{"formula": "AlN", "case": "neutral N vacancy defect (v_N) in a sheet, 32-atom cell", "xc": "HSE06@PBE", "computed widest band gap in the vicinity of the Fermi level [eV]": 3.301, "computed energy gap between occupied and unoccupied states [eV]": 0.697, "net spin magnetisation per cell [Bohr magnetons]": 1, "largest atomic spin magnetic moment [Bohr magnetons]": 0.038}
{"formula": "trigonal Bi3Se2S", "sg": "P-3m1", "case": "(11-20) face, 6.8 Å film", "xc": "MACE-MPA-0 (machine-learned potential)", "specific surface energy [J/m²]": 0.15}